Computed values

Formula  Case  Theory  Remark  NQCC C_Q for ¹⁷O [MHz]  ηQ
InGaZnO4 in the amorphous phase  O atom (neighbours Ga at 1.96 Å (which has 5 O), Ga at 2.07 Å (5 O), In at 2.21 Å (5 O), In at 2.22 Å (6 O); 3.74 Å from the defect) at interstitial H (charge -1; as H on metal; nearest metals Ga at 1.7 Å, Zn at 1.8 Å, Ga at 2.9 Å, Zn at 2.9 Å and Ga at 3.2 Å)  HSE06 on r²SCAN geometries  such values missed their lab check; a learned potential made the glass; usually not the lowest form at this charge  1.86  0.60